At the PBEsol level, cubic Zr4Co4BiSb3 in P-43m shows an electron band mass of 1.65 m0.
According to LDA, α-PtO2 in P-3m1 has an electron band mass of 0.82 m0.
At the r²SCAN level, a two-dimensional crystal of Sb8Te7S5 shows an electron band mass of 0.16 m0.
According to PBE+D3(BJ), monoclinic In3Ga3S2Se4 in Cm has an electron band mass of 0.11 m0.
According to PBE, rhombohedral Sr3TiMoO8 in R3m (remark: doubtful) has an electron band mass of 4.54 m0.
According to r²SCAN, rhombohedral HfZr2Se6 in R-3 has an electron band mass of 0.51 m0.
According to r²SCAN, hexagonal SiSbAsO7 in P63 has an electron band mass of 0.50 m0.
At the r²SCAN level, orthorhombic CaCO3 in Pnma shows an electron band mass of 1.31 m0.